Relaxed structures from a DFT study of an adatom of N on free-standing monolayer 1T-PtS2

They can include metastable forms and reference structures, such as a clean host or a free molecule. Learned potentials proposed many of the starting structures, and made any amorphous part.

A slab (NPt25S50, charge +2, net moment 1 μB), relaxed in r2SCAN+rVV10:
76
Lattice="17.6178 0 0 -8.8089 15.2574 0 0 0 18" pbc="T T F"
S 14.065 4.052 7.449
S 12.313 7.118 7.446
S 8.768 0.984 7.539
S 12.334 0.98 7.537
S 7.005 4.031 7.53
S 10.539 4.032 7.474
S 0.009 4.062 7.524
S -1.763 7.13 7.474
S 1.773 7.124 7.549
S 5.274 7.131 7.531
S 8.779 7.114 7.531
S -3.529 10.204 7.533
S 0.006 10.182 7.524
S 10.547 10.182 7.528
S 1.767 13.212 7.548
S 15.86 0.977 7.565
S 3.511 4.057 7.568
S 3.536 10.185 7.552
S 7.045 10.214 7.589
S -1.8 13.215 7.585
S 5.325 13.214 7.606
S 5.155 0.942 7.677
S 1.778 1.032 7.656
S -5.327 13.221 7.725
S 8.88 13.254 7.784
Pt 12.317 3.044 8.74
Pt 15.816 3.074 8.748
Pt -0.018 6.117 8.743
Pt 10.566 6.08 8.701
Pt 14.08 6.094 8.69
Pt -1.765 9.149 8.749
Pt 12.332 9.117 8.734
Pt 5.262 3.039 8.828
Pt 8.788 3.033 8.769
Pt 3.524 6.107 8.787
Pt 7.029 6.085 8.759
Pt 8.795 9.134 8.784
Pt 1.764 9.158 8.775
Pt 5.284 9.16 8.804
Pt -0.002 12.199 8.792
Pt 3.529 12.207 8.81
Pt -1.781 15.244 8.83
Pt 1.751 15.24 8.791
Pt 5.273 15.252 8.821
Pt -0.036 0.093 8.927
Pt 1.749 3.085 8.851
Pt -3.518 12.182 8.871
Pt 7.052 12.209 8.901
Pt 3.503 0.013 9.011
Pt 10.585 12.105 9.001
S 10.56 2.037 9.981
S 14.068 2.063 10.017
S -1.8 5.103 9.971
S 1.735 5.132 10.043
S 5.289 5.076 10.033
S 8.815 5.074 9.99
S 12.327 5.082 9.954
S -3.529 8.098 9.965
S -0.017 8.136 9.998
S 3.52 8.135 10.032
S 7.042 8.104 10.025
S 10.581 8.089 9.978
S -1.741 11.149 10.041
S 1.756 11.183 10.029
S -0.01 14.239 10.04
S 7.048 2.034 10.06
S -0.082 2.165 10.069
S -5.214 11.033 10.124
S 5.265 11.177 10.078
S 3.504 14.245 10.058
S 7.015 14.272 10.142
S 3.506 2.104 10.161
S 8.77 11.081 10.151
S -3.466 14.214 10.171
N -7.357 15.043 10.268
S -6.63 13.703 10.554

A slab (NPt25S50, charge +2, net moment 3 μB), relaxed in r2SCAN+rVV10:
76
Lattice="17.6178 0 0 -8.8089 15.2574 0 0 0 18" pbc="T T F"
S 7.049 4.047 7.313
S 10.571 4.031 7.315
S 14.093 4.047 7.312
S 0.004 4.091 7.324
S 3.519 4.09 7.327
S -1.763 7.139 7.34
S 5.288 7.141 7.338
S 8.811 7.109 7.293
S 12.333 7.11 7.291
S 1.763 7.159 7.348
S 5.239 0.957 7.421
S 8.792 0.974 7.389
S 12.349 0.978 7.391
S 15.901 0.959 7.42
S 1.763 1.081 7.36
S -3.523 10.204 7.389
S 0 10.202 7.384
S 3.53 10.201 7.382
S 7.049 10.203 7.39
S 10.571 10.187 7.388
S -1.804 13.216 7.436
S 1.764 13.225 7.401
S 5.328 13.218 7.436
S -5.375 13.215 7.57
S 8.898 13.215 7.582
Pt 10.574 6.083 8.54
Pt 14.086 6.092 8.548
Pt 8.806 3.04 8.59
Pt 12.336 3.042 8.586
Pt -1.757 3.062 8.577
Pt 1.761 3.108 8.596
Pt 5.279 3.062 8.576
Pt -0.006 6.123 8.58
Pt 3.531 6.123 8.576
Pt 7.053 6.094 8.55
Pt 8.807 9.114 8.588
Pt 12.335 9.114 8.586
Pt -1.759 9.161 8.608
Pt 1.765 9.185 8.626
Pt 5.285 9.161 8.61
Pt -0.002 12.221 8.648
Pt 1.761 15.254 8.644
Pt 0.045 0.079 8.687
Pt 3.478 0.077 8.688
Pt -3.545 12.205 8.702
Pt 3.529 12.216 8.652
Pt 7.066 12.202 8.701
Pt -1.783 15.249 8.664
Pt 5.306 15.253 8.664
Pt 10.572 12.075 8.836
S 7.034 2.06 9.838
S 14.105 2.063 9.843
S -1.775 5.092 9.807
S 1.762 5.132 9.838
S 5.298 5.092 9.806
S 8.815 5.084 9.794
S 12.326 5.082 9.802
S -3.529 8.105 9.82
S 0 8.142 9.839
S 3.526 8.14 9.845
S 7.053 8.106 9.822
S 10.572 8.082 9.816
S 0.002 2.131 9.872
S 3.519 2.129 9.872
S 10.572 2.051 9.858
S -1.754 11.18 9.896
S 1.761 11.205 9.89
S 5.278 11.178 9.898
S -0.007 14.257 9.902
S 3.531 14.256 9.897
N -7.048 14.832 9.852
S -5.219 11.047 9.965
S 8.744 11.048 9.969
S -3.57 14.265 9.951
S 7.091 14.267 9.95
S -7.049 13.527 10.709

A slab (NPt25S50, charge +1, net moment 2 μB), relaxed in r2SCAN+rVV10:
76
Lattice="17.6178 0 0 -8.8089 15.2574 0 0 0 18" pbc="T T F"
S 7.051 4.05 7.322
S 10.571 4.031 7.32
S -0.001 4.094 7.33
S 3.525 4.094 7.33
S 14.091 4.05 7.322
S -1.764 7.141 7.336
S 5.287 7.141 7.335
S 8.81 7.106 7.309
S 12.331 7.107 7.31
S 5.241 0.964 7.418
S 8.788 0.978 7.383
S 12.354 0.978 7.383
S 15.902 0.964 7.418
S 1.762 1.086 7.361
S 1.762 7.149 7.35
S -3.528 10.203 7.396
S -0.006 10.191 7.381
S 3.529 10.191 7.38
S 7.052 10.203 7.394
S 10.571 10.182 7.392
S -1.808 13.22 7.429
S 1.762 13.22 7.392
S 5.332 13.22 7.427
S -5.371 13.217 7.553
S 8.895 13.217 7.552
Pt 8.806 3.037 8.586
Pt 12.336 3.037 8.586
Pt -1.761 3.06 8.578
Pt 1.762 3.113 8.599
Pt 5.285 3.061 8.577
Pt -0.004 6.126 8.584
Pt 3.528 6.126 8.584
Pt 7.049 6.093 8.562
Pt 10.571 6.076 8.554
Pt 14.092 6.093 8.563
Pt 8.805 9.114 8.595
Pt 12.336 9.114 8.596
Pt -1.765 9.16 8.615
Pt 1.762 9.17 8.614
Pt 5.288 9.16 8.613
Pt -0.008 12.212 8.639
Pt 3.532 12.212 8.638
Pt 1.762 15.25 8.632
Pt 0.046 0.077 8.683
Pt 3.478 0.077 8.683
Pt -3.544 12.205 8.702
Pt 7.068 12.205 8.7
Pt -1.786 15.256 8.656
Pt 5.31 15.256 8.655
Pt 10.57 12.081 8.819
S 10.571 2.043 9.849
S -1.77 5.089 9.81
S 1.762 5.134 9.84
S 5.294 5.09 9.81
S 8.812 5.076 9.807
S 12.329 5.075 9.808
S -3.528 8.105 9.832
S -0.004 8.142 9.848
S 3.528 8.142 9.847
S 7.052 8.105 9.83
S 10.57 8.081 9.825
N -7.046 14.831 9.842
S 0.002 2.127 9.869
S 3.522 2.128 9.869
S 7.039 2.059 9.856
S 14.103 2.059 9.856
S -1.756 11.179 9.892
S 1.762 11.198 9.87
S 5.28 11.179 9.89
S -3.57 14.268 9.943
S -0.009 14.251 9.885
S 3.533 14.251 9.885
S 7.094 14.267 9.942
S -5.225 11.058 9.967
S 8.748 11.058 9.965
S -7.045 13.518 10.691

A slab (NPt25S50, charge +1), relaxed in r2SCAN+rVV10:
76
Lattice="17.6178 0 0 -8.8089 15.2574 0 0 0 18" pbc="T T F"
S 8.78 1 7.546
S 12.338 0.989 7.531
S 7.016 4.05 7.543
S 0.025 4.082 7.54
S 10.543 4.051 7.487
S 14.075 4.064 7.46
S -1.75 7.139 7.504
S 8.783 7.128 7.518
S 12.316 7.122 7.47
S 10.557 10.175 7.544
S 15.876 0.984 7.563
S 3.517 4.071 7.591
S 1.778 7.14 7.559
S 5.279 7.138 7.562
S -3.516 10.204 7.563
S 0.013 10.187 7.562
S 3.537 10.187 7.583
S 7.051 10.213 7.61
S -1.785 13.219 7.601
S 1.77 13.217 7.566
S 5.327 13.218 7.615
S 1.788 1.045 7.666
S 5.171 0.956 7.685
S -5.307 13.23 7.725
S 8.889 13.261 7.781
Pt 12.32 3.052 8.732
Pt 15.833 3.083 8.743
Pt 10.561 6.091 8.729
Pt 14.085 6.102 8.715
Pt 7.042 0 8.837
Pt 10.57 0.002 8.792
Pt 14.093 0.01 8.819
Pt 8.8 3.048 8.773
Pt 5.276 3.052 8.837
Pt -0.003 6.123 8.776
Pt 3.525 6.12 8.816
Pt 7.041 6.099 8.785
Pt 8.804 9.137 8.809
Pt 12.339 9.119 8.761
Pt -1.755 9.154 8.785
Pt 1.768 9.167 8.813
Pt 5.29 9.164 8.828
Pt 0.008 12.21 8.819
Pt 3.533 12.215 8.83
Pt -0.024 0.101 8.93
Pt 1.754 3.097 8.862
Pt -3.507 12.191 8.886
Pt 7.062 12.219 8.906
Pt 3.516 0.025 9.012
Pt 10.596 12.114 8.993
S 10.573 2.051 10.01
S 14.078 2.078 10.003
S -1.792 5.106 9.981
S 5.296 5.087 10.048
S 8.819 5.081 10.004
S 12.328 5.085 9.96
S -3.524 8.104 9.994
S -0.008 8.14 10.034
S 7.055 8.115 10.049
S 10.583 8.095 10.003
S 0.003 14.259 10.048
S 7.062 2.047 10.07
S -0.078 2.171 10.085
S 1.745 5.136 10.065
S 3.525 8.146 10.063
S -5.211 11.049 10.136
S -1.734 11.164 10.072
S 1.764 11.2 10.062
S 5.278 11.19 10.092
S 3.517 14.266 10.057
S 7.022 14.286 10.14
S 3.519 2.113 10.166
S 8.785 11.1 10.155
S -3.455 14.228 10.176
N -7.358 15.049 10.276
S -6.622 13.711 10.54

A slab (NPt25S50, charge +1, net moment 2 μB), relaxed in r2SCAN+rVV10:
76
Lattice="17.6178 0 0 -8.8089 15.2574 0 0 0 18" pbc="T T F"
S 8.799 1.028 7.407
S 12.332 1.02 7.399
S 10.548 4.083 7.4
S 14.093 4.069 7.399
S -1.743 7.113 7.432
S 12.319 7.124 7.406
S 1.778 13.212 7.432
S 5.236 1.011 7.524
S 15.901 0.992 7.515
S 0.037 4.046 7.517
S 3.493 4.03 7.548
S 7.01 4.072 7.47
S 1.777 7.108 7.486
S 5.282 7.123 7.493
S 8.788 7.152 7.469
S -3.513 10.181 7.453
S 0.02 10.161 7.452
S 3.543 10.166 7.486
S 7.066 10.219 7.548
S 10.553 10.218 7.523
S -1.764 13.211 7.454
S 5.325 13.205 7.517
S -5.282 13.222 7.597
S 1.712 0.942 7.76
S 8.85 13.306 7.76
Pt 12.318 3.061 8.64
Pt 7.069 0.004 8.684
Pt 10.569 0.006 8.654
Pt 14.065 0.012 8.705
Pt 8.806 3.057 8.67
Pt 15.832 3.073 8.705
Pt 0.002 6.104 8.719
Pt 3.525 6.099 8.748
Pt 7.045 6.105 8.725
Pt 10.565 6.104 8.669
Pt 14.089 6.103 8.654
Pt -1.748 9.143 8.687
Pt 12.341 9.135 8.683
Pt 1.771 9.15 8.717
Pt 5.291 9.157 8.748
Pt 0.018 12.201 8.687
Pt 3.525 12.205 8.719
Pt 5.284 3.04 8.759
Pt 8.819 9.163 8.759
Pt -3.482 12.183 8.751
Pt 1.747 3.052 8.852
Pt -6.999 12.174 8.898
Pt 7.041 12.22 8.851
Pt -5.233 15.233 8.898
Pt 17.489 0.076 9.017
S 10.57 2.043 9.893
S 14.047 2.063 9.922
S -1.796 5.103 9.929
S 8.825 5.078 9.935
S 12.326 5.084 9.893
S -3.523 8.12 9.911
S -0.004 8.138 9.949
S 1.76 11.193 9.949
S 0.017 14.25 9.911
S 3.492 14.263 9.929
S 7.084 2.027 9.954
S 1.754 5.123 10.011
S 5.3 5.08 9.983
S 3.527 8.137 9.975
S 7.061 8.13 9.983
S 10.596 8.111 9.954
S -5.196 11.092 10.025
S -1.715 11.163 9.951
S 5.25 11.179 10.011
S -3.394 14.212 10.025
S 3.55 2.045 10.097
S -0.105 2.182 10.114
S 8.813 11.162 10.097
S 6.868 14.259 10.114
S -6.52 13.936 10.452
N -7.848 14.705 10.601

A slab (NPt25S50, charge +1, net moment 2 μB), relaxed in r2SCAN+rVV10:
76
Lattice="17.6178 0 0 -8.8089 15.2574 0 0 0 18" pbc="T T F"
S 1.75 1.01 6.992
S 5.284 1.013 6.961
S 8.813 1.014 6.96
S 12.347 1.01 6.991
S 15.858 1.015 7.014
S -0.009 4.066 6.983
S 3.52 4.069 6.96
S 7.048 4.069 6.95
S 10.577 4.069 6.96
S 14.106 4.066 6.983
S -1.761 7.122 6.984
S 1.758 7.124 6.972
S 5.284 7.125 6.96
S 8.812 7.126 6.96
S 12.338 7.124 6.973
S -3.521 10.172 6.984
S 0 10.172 6.984
S 3.522 10.183 6.983
S 7.048 10.188 6.992
S 10.574 10.183 6.983
S -5.292 13.216 6.984
S -1.761 13.218 6.973
S 1.771 13.217 6.983
S 5.289 13.225 7.014
S 8.808 13.225 7.016
Pt 3.528 0.004 8.216
Pt 7.048 0.001 8.21
Pt 10.568 0.004 8.215
Pt -1.761 3.058 8.246
Pt 1.768 3.053 8.215
Pt 5.289 3.053 8.201
Pt 8.808 3.053 8.201
Pt 12.329 3.053 8.215
Pt -3.523 6.105 8.225
Pt 0.002 6.105 8.224
Pt 3.525 6.103 8.209
Pt 7.048 6.101 8.201
Pt 10.571 6.103 8.21
Pt -5.283 9.154 8.225
Pt -1.76 9.155 8.229
Pt 1.762 9.154 8.224
Pt 5.288 9.15 8.215
Pt 8.809 9.15 8.215
Pt -7.04 12.203 8.248
Pt -3.521 12.206 8.225
Pt 0 12.206 8.224
Pt 3.519 12.203 8.246
Pt 0.025 0.014 8.273
Pt 14.072 0.014 8.272
Pt 7.048 12.18 8.274
S 7.048 2.041 9.448
S 5.292 5.084 9.447
S 8.805 5.084 9.448
S 3.536 2.042 9.461
S 10.56 2.042 9.461
S 0.015 2.055 9.499
S 14.081 2.054 9.499
S -1.761 5.093 9.477
S 1.772 5.08 9.456
S 12.325 5.08 9.456
S -3.526 8.136 9.471
S 0.005 8.136 9.47
S 3.535 8.134 9.456
S 7.048 8.125 9.461
S 10.562 8.134 9.456
S -5.278 11.186 9.478
S -1.76 11.194 9.47
S 1.757 11.186 9.477
S 5.276 11.167 9.499
S 8.82 11.167 9.5
S -7.022 14.243 9.5
S 3.501 14.243 9.499
S 7.047 14.241 9.514
S -3.524 14.251 9.457
S 0.003 14.251 9.456
N 7.044 14.245 11.05

A slab (NPt25S50, net moment 1 μB), relaxed in r2SCAN+rVV10:
76
Lattice="17.6178 0 0 -8.8089 15.2574 0 0 0 18" pbc="T T F"
S 8.798 1.035 7.443
S 12.326 1.023 7.432
S 10.536 4.085 7.436
S 14.073 4.076 7.413
S 12.308 7.124 7.43
S 15.863 1.013 7.511
S 0.029 4.051 7.532
S 7.008 4.075 7.508
S -1.747 7.115 7.45
S 1.779 7.111 7.507
S 5.28 7.124 7.528
S 8.777 7.147 7.503
S -3.513 10.176 7.471
S 0.022 10.165 7.472
S 3.544 10.171 7.511
S 10.544 10.174 7.504
S -1.754 13.219 7.479
S 1.779 13.218 7.464
S 5.319 13.215 7.545
S 5.242 1.021 7.55
S 3.497 4.034 7.578
S 7.063 10.216 7.573
S -5.264 13.227 7.601
S 1.721 0.943 7.762
S 8.856 13.315 7.767
Pt 7.066 0.003 8.72
Pt 10.567 0.009 8.688
Pt 14.06 0.016 8.738
Pt 8.799 3.06 8.71
Pt 12.311 3.066 8.669
Pt 15.82 3.086 8.717
Pt 0 6.106 8.737
Pt 10.558 6.109 8.7
Pt 14.083 6.108 8.672
Pt -1.748 9.145 8.706
Pt 12.34 9.138 8.705
Pt 1.771 9.153 8.739
Pt 0.019 12.202 8.714
Pt 3.527 12.209 8.748
Pt 5.277 3.044 8.797
Pt 3.521 6.1 8.777
Pt 7.039 6.107 8.763
Pt 5.29 9.161 8.777
Pt 8.81 9.163 8.786
Pt -3.478 12.183 8.765
Pt 1.742 3.048 8.866
Pt -6.986 12.186 8.878
Pt 7.048 12.227 8.863
Pt -5.228 15.219 8.906
Pt 17.498 0.08 9.008
S 10.568 2.043 9.93
S 14.047 2.072 9.942
S 12.326 5.091 9.918
S -3.516 8.122 9.935
S 0.018 14.246 9.946
S 7.075 2.025 9.99
S -1.798 5.116 9.95
S 1.745 5.121 10.031
S 5.288 5.085 10.026
S 8.818 5.083 9.973
S -0.003 8.14 9.969
S 3.521 8.14 10.004
S 7.048 8.134 10.026
S 10.595 8.121 9.973
S -5.202 11.102 10.021
S -1.715 11.161 9.973
S 1.761 11.191 9.976
S 5.257 11.186 10.033
S -3.402 14.206 10.043
S 3.487 14.26 9.967
S 3.541 2.038 10.114
S -0.12 2.182 10.105
S 8.827 11.168 10.091
S 6.889 14.267 10.12
S -6.582 13.897 10.419
N -7.788 14.893 10.587

A slab (NPt25S50, net moment 1 μB), relaxed in r2SCAN+rVV10:
76
Lattice="17.6178 0 0 -8.8089 15.2574 0 0 0 18" pbc="T T F"
S 1.795 1.043 7.405
S 5.307 1.032 7.363
S 8.821 1.04 7.38
S 3.542 4.079 7.367
S 7.085 4.093 7.387
S -1.78 7.099 7.445
S 1.744 7.104 7.396
S 5.309 7.121 7.378
S -3.547 10.164 7.441
S -0.029 10.156 7.405
S 3.502 10.156 7.387
S -1.782 13.216 7.394
S 1.732 13.218 7.392
S 5.212 13.209 7.427
S 12.392 1.011 7.484
S -0.027 4.042 7.471
S 14.123 4.022 7.509
S 10.611 4.075 7.453
S 12.335 7.118 7.466
S 8.836 7.158 7.457
S 7.072 10.208 7.457
S 10.548 10.21 7.497
S -5.311 13.213 7.458
S 8.772 13.315 7.629
S 15.902 0.924 7.658
Pt 7.056 0.007 8.622
Pt 5.311 3.068 8.613
Pt 3.534 6.109 8.623
Pt 1.742 9.139 8.64
Pt 5.274 9.149 8.637
Pt -0.025 12.197 8.643
Pt 1.748 15.253 8.646
Pt 3.566 0.017 8.655
Pt 12.344 3.031 8.73
Pt 1.801 3.079 8.659
Pt 8.822 3.059 8.655
Pt -0.004 6.094 8.679
Pt 7.059 6.116 8.654
Pt 10.577 6.109 8.708
Pt 14.094 6.088 8.712
Pt -1.776 9.144 8.673
Pt 8.797 9.181 8.726
Pt 12.322 9.159 8.707
Pt -3.53 12.205 8.674
Pt 3.466 12.176 8.657
Pt 6.952 12.226 8.721
Pt -1.746 3.023 8.786
Pt -7.055 12.229 8.765
Pt 5.225 15.173 8.771
Pt 0.131 0.054 8.906
S 7.053 2.039 9.869
S 10.55 2.013 9.924
S 3.576 2.062 9.876
S 1.794 5.108 9.899
S 5.292 5.092 9.869
S 8.802 5.085 9.922
S -3.528 8.133 9.936
S -0.003 8.134 9.907
S 3.516 8.131 9.872
S 7.016 8.139 9.918
S 5.207 11.144 9.908
S -1.767 11.185 9.907
S 1.716 11.161 9.897
S -0.014 14.239 9.875
S 3.425 14.185 9.937
S -3.488 14.255 9.893
S 14.081 1.986 10.022
S 0.109 2.148 10.033
S -1.752 5.097 9.963
S 12.329 5.074 9.961
S 10.562 8.144 9.963
S -5.271 11.19 9.954
S 8.75 11.228 9.99
N 6.437 13.829 9.956
S -6.881 14.261 10.022
S 7.571 14.682 10.637

A slab (NPt25S50, charge +1, net moment 2 μB), relaxed in HSE06:
76
Lattice="17.6268 0 0 -8.8134 15.2653 0 0 0 18" pbc="T T F"
S 10.577 4.037 7.321
S 0.001 4.097 7.342
S 3.525 4.098 7.342
S 7.052 4.054 7.324
S 14.102 4.055 7.325
S -1.762 7.149 7.345
S 5.287 7.148 7.343
S 8.814 7.118 7.312
S 12.339 7.119 7.314
S 5.236 0.966 7.428
S 8.791 0.98 7.388
S 12.361 0.981 7.387
S 15.919 0.966 7.428
S 1.763 1.082 7.379
S 1.762 7.156 7.363
S -3.528 10.213 7.411
S -0.005 10.199 7.396
S 3.53 10.198 7.394
S 7.054 10.211 7.406
S 10.577 10.207 7.403
S -1.808 13.227 7.443
S 1.762 13.226 7.404
S 5.334 13.227 7.439
S -5.37 13.225 7.568
S 8.896 13.224 7.565
Pt 7.053 6.1 8.544
Pt 10.576 6.083 8.533
Pt 14.1 6.1 8.547
Pt 7.029 0.002 8.645
Pt 14.124 0.002 8.642
Pt 8.812 3.043 8.567
Pt 12.342 3.043 8.567
Pt -1.762 3.067 8.568
Pt 1.763 3.116 8.592
Pt 5.289 3.067 8.567
Pt -0.004 6.131 8.575
Pt 3.53 6.131 8.574
Pt 8.809 9.123 8.583
Pt 12.343 9.123 8.586
Pt -1.765 9.167 8.607
Pt 1.763 9.177 8.607
Pt 5.291 9.166 8.604
Pt -0.007 12.221 8.633
Pt 3.533 12.221 8.631
Pt 1.763 15.262 8.617
Pt 0.04 0.077 8.681
Pt 3.487 0.078 8.682
Pt -3.543 12.212 8.698
Pt 7.068 12.211 8.694
Pt 10.576 12.089 8.821
S 10.577 2.049 9.809
S -0.001 2.129 9.84
S 3.528 2.131 9.84
S 7.046 2.066 9.82
S 14.107 2.064 9.82
S -1.774 5.095 9.777
S 1.763 5.138 9.811
S 5.3 5.096 9.775
S 8.818 5.082 9.766
S 12.334 5.082 9.767
S -3.533 8.109 9.797
S -0.003 8.147 9.82
S 3.53 8.147 9.818
S 7.058 8.11 9.794
S 10.575 8.087 9.788
S 1.764 11.207 9.843
N -7.047 14.827 9.83
S -5.231 11.066 9.94
S 8.755 11.065 9.937
S -1.755 11.186 9.866
S 5.281 11.186 9.863
S -3.561 14.28 9.915
S -0.005 14.265 9.853
S 3.533 14.264 9.851
S 7.087 14.278 9.912
S -7.05 13.533 10.688

A slab (NPt25S50, charge +1), relaxed in HSE06:
76
Lattice="17.6268 0 0 -8.8134 15.2653 0 0 0 18" pbc="T T F"
S 12.346 0.991 7.544
S 10.551 4.055 7.501
S 14.086 4.067 7.477
S -1.75 7.143 7.52
S 8.789 7.133 7.534
S 12.324 7.128 7.488
S 8.785 1 7.56
S 15.89 0.983 7.582
S 0.028 4.082 7.558
S 3.519 4.074 7.607
S 7.02 4.054 7.558
S 1.78 7.144 7.575
S 5.282 7.143 7.578
S -3.518 10.212 7.581
S 0.014 10.193 7.578
S 3.54 10.192 7.598
S 7.056 10.218 7.627
S 10.56 10.182 7.564
S -1.786 13.226 7.618
S 1.772 13.223 7.58
S 5.331 13.223 7.631
S 1.787 1.039 7.689
S 5.177 0.96 7.696
S -5.31 13.241 7.743
S 8.893 13.267 7.795
Pt 12.329 3.054 8.726
Pt 15.844 3.083 8.739
Pt 10.569 6.095 8.724
Pt 14.095 6.106 8.711
Pt 7.048 0.001 8.832
Pt 10.576 0.003 8.784
Pt 14.101 0.011 8.813
Pt 5.281 3.058 8.831
Pt 8.807 3.05 8.766
Pt -0.002 6.126 8.772
Pt 3.528 6.125 8.811
Pt 7.046 6.104 8.779
Pt 8.809 9.141 8.805
Pt 12.346 9.125 8.759
Pt -1.755 9.16 8.78
Pt 1.77 9.172 8.807
Pt 5.293 9.17 8.823
Pt 0.009 12.216 8.814
Pt 3.535 12.222 8.824
Pt -0.022 0.099 8.933
Pt 1.756 3.098 8.858
Pt -3.508 12.199 8.883
Pt 7.066 12.225 8.902
Pt 3.523 0.029 9.007
Pt 10.605 12.119 8.983
S 12.336 5.088 9.934
S 7.068 2.05 10.043
S 10.58 2.052 9.981
S 14.086 2.079 9.976
S -1.79 5.107 9.955
S 1.747 5.138 10.039
S 5.3 5.091 10.022
S 8.826 5.084 9.977
S -3.524 8.109 9.97
S -0.006 8.144 10.008
S 7.058 8.119 10.025
S 10.59 8.099 9.979
S 3.528 8.151 10.037
S -1.734 11.171 10.048
S 1.766 11.206 10.036
S 0.005 14.268 10.023
S 3.518 14.274 10.029
S 3.525 2.113 10.138
S -0.073 2.167 10.063
S -5.216 11.061 10.112
S 8.793 11.108 10.129
S 5.281 11.196 10.067
S 7.023 14.293 10.116
S -3.46 14.241 10.151
N -7.364 15.036 10.276
S -6.617 13.716 10.523

A slab (NPt25S50, charge +1), relaxed in HSE06:
76
Lattice="17.6268 0 0 -8.8134 15.2653 0 0 0 18" pbc="T T F"
S 8.797 1.026 7.425
S 12.339 1.018 7.418
S 10.549 4.086 7.411
S 14.101 4.07 7.415
S 12.323 7.135 7.421
S 15.911 0.99 7.542
S 0.033 4.05 7.543
S 7.005 4.077 7.487
S -1.741 7.118 7.452
S 1.777 7.113 7.515
S 5.278 7.13 7.52
S 8.785 7.161 7.486
S -3.514 10.185 7.467
S 0.022 10.166 7.478
S 3.542 10.172 7.518
S -1.763 13.218 7.469
S 1.779 13.215 7.457
S 5.322 13.212 7.547
S 5.227 1.007 7.552
S 3.49 4.035 7.572
S 7.064 10.227 7.573
S 10.555 10.237 7.55
S -5.283 13.228 7.593
S 1.704 0.945 7.767
S 8.846 13.316 7.767
Pt 12.321 3.064 8.631
Pt 14.094 6.107 8.646
Pt 7.068 0.003 8.682
Pt 10.571 0.007 8.651
Pt 14.066 0.013 8.713
Pt 8.806 3.06 8.661
Pt 15.836 3.078 8.709
Pt 0 6.108 8.724
Pt 7.045 6.11 8.724
Pt 10.567 6.11 8.659
Pt -1.75 9.149 8.686
Pt 12.345 9.143 8.679
Pt 1.77 9.155 8.726
Pt -3.485 12.189 8.739
Pt 0.016 12.207 8.689
Pt 3.524 12.212 8.729
Pt 5.282 3.042 8.759
Pt 3.524 6.102 8.755
Pt 5.292 9.163 8.757
Pt 8.821 9.171 8.758
Pt 1.743 3.052 8.851
Pt -6.995 12.193 8.876
Pt 7.042 12.23 8.854
Pt -5.244 15.227 8.877
Pt 17.501 0.072 9.019
S 7.086 2.028 9.93
S 10.572 2.047 9.864
S 14.047 2.068 9.9
S -1.805 5.11 9.909
S 8.829 5.08 9.905
S 12.328 5.088 9.862
S -3.531 8.126 9.884
S -0.009 8.144 9.933
S 10.601 8.115 9.928
S -1.723 11.171 9.929
S 1.756 11.2 9.936
S 0.011 14.26 9.888
S 3.486 14.274 9.913
S 1.751 5.122 9.995
S 5.302 5.079 9.966
S 3.527 8.14 9.965
S 7.067 8.135 9.967
S -5.205 11.116 9.993
S 5.254 11.188 9.999
S -3.416 14.215 9.994
S 3.548 2.034 10.067
S -0.108 2.179 10.092
S 8.828 11.174 10.068
S 6.873 14.27 10.095
S -6.534 13.952 10.516
N -7.856 14.711 10.589

A slab (NPt25S50, net moment 1 μB), relaxed in HSE06:
76
Lattice="17.6268 0 0 -8.8134 15.2653 0 0 0 18" pbc="T T F"
S 14.081 4.077 7.434
S 8.799 1.033 7.466
S 12.33 1.022 7.452
S 15.869 1.011 7.53
S 7.011 4.076 7.528
S 10.541 4.085 7.455
S -1.748 7.119 7.472
S 1.778 7.114 7.528
S 5.281 7.128 7.549
S 8.782 7.149 7.522
S 12.315 7.127 7.451
S -3.516 10.182 7.494
S 0.021 10.17 7.494
S 3.544 10.176 7.532
S 10.549 10.181 7.525
S -1.758 13.224 7.503
S 1.778 13.223 7.485
S 5.238 1.018 7.575
S 3.499 4.037 7.6
S 0.03 4.051 7.553
S 7.064 10.22 7.593
S -5.27 13.234 7.625
S 5.321 13.22 7.566
S 1.725 0.945 7.782
S 8.859 13.316 7.784
Pt 7.068 0.001 8.724
Pt 10.571 0.008 8.688
Pt 14.067 0.015 8.737
Pt 8.803 3.06 8.709
Pt 12.317 3.065 8.667
Pt 15.829 3.084 8.716
Pt -0.001 6.108 8.737
Pt 10.563 6.11 8.698
Pt 14.09 6.109 8.672
Pt -1.75 9.149 8.707
Pt 12.345 9.142 8.706
Pt 1.771 9.157 8.74
Pt 0.017 12.208 8.716
Pt 3.527 12.215 8.748
Pt 5.279 3.047 8.799
Pt 3.522 6.103 8.779
Pt 7.042 6.11 8.762
Pt 5.291 9.165 8.777
Pt 8.814 9.166 8.785
Pt -3.483 12.188 8.769
Pt 1.744 3.049 8.866
Pt -6.993 12.188 8.878
Pt 7.051 12.232 8.863
Pt -5.23 15.227 8.913
Pt 17.51 0.079 9.005
S 10.573 2.043 9.908
S 14.055 2.071 9.92
S -1.799 5.115 9.929
S 8.823 5.085 9.95
S 12.332 5.092 9.896
S -3.519 8.125 9.915
S -0.004 8.143 9.949
S 0.017 14.252 9.927
S 3.489 14.266 9.947
S 7.078 2.026 9.971
S 1.745 5.123 10.011
S 5.291 5.089 10.006
S 3.521 8.145 9.985
S 7.05 8.136 10.004
S 10.599 8.123 9.951
S -5.209 11.108 10.004
S -1.717 11.165 9.955
S 1.76 11.196 9.956
S 5.258 11.191 10.013
S -3.407 14.213 10.027
S 3.545 2.042 10.094
S -0.117 2.176 10.082
S 8.829 11.171 10.07
S 6.896 14.274 10.096
S -6.582 13.9 10.4
N -7.783 14.904 10.566
